ScGaInAlN4 in No. 6
functional: r2SCAN
cell volume per atom: 12.9 Å^3/atom

LaAgW2O8 (silver lanthanum tungstate) in No. 82
functional: HSE06
calculated lowest direct bandgap: 4.796 eV

UAu4Al in No. 216
functional: MACE-MPA-0 (machine-learned potential)
longitudinal wave velocity of the polycrystalline aggregate: 2.965 km s⁻¹
polycrystalline shear wave velocity: 1.067 km s⁻¹
Debye temperature from elastic constants: 132.2 K

Pt3ZrTeSe7 in No. 156
functional: r2SCAN+rVV10
calculated bandgap: 0.00 eV

TaZrInAl in No. 99
functional: HSE06
formation energy per atom: -0.27 eV atom⁻¹

CrPt7 in No. 225
functional: PBEsol
bulk modulus B: 271 GPa

CrS (chromium monosulfide) in No. 194, (0001) plane strained biaxially by +2.4%
functional: r2SCAN
DOS within ~0.2 eV of EF: 1.062 states/eV per atom
avg. Fermi velocity vF: 2.512 10⁵ m/s
maximum atom-resolved spin moment: 3.318 Bohr magnetons
orbital moment of the most magnetic element: -0.020 Bohr magnetons
E_strain: 8.399 meV/atom
average of the two in-plane principal stresses (tension taken as positive): 3.380 GPa
experiment: unstrained CrS (C2/c): ordered moment 3.4 μB (for Cr, 77 K)

V3C in No. 63
functional: optB88-vdW
remark: doubtful: it includes the strain energy of another functional's geometry
formation energy per atom: -0.37 eV atom⁻¹

ScPtAuAl in No. 216
functional: HSEsol+SOC
DOS within ~0.2 eV of EF: 0.371 states/eV per atom
avg. Fermi velocity vF: 8.308 10⁵ m/s

Cs2ReF6 in P-3m1, +1.5% biaxial strain in the (0001) plane, other dimensions held
functional: PBEsol
total magnetic moment per atom: 0.33 μB per atom

Mg2AsN3 in Cmc21
functional: HLE17
calculated bandgap: 3.21 eV

AgCuCdSiSe4 in No. 82
functional: PBEsol
single-crystal elastic constant C33: 75.73 GPa
single-crystal elastic constant C44: 26.83 GPa
Hill-averaged Poisson ratio: 0.360
longitudinal wave velocity of the polycrystalline aggregate: 4.031 km s⁻¹
polycrystalline shear wave velocity: 1.888 km s⁻¹
Debye temperature from elastic constants: 221.1 K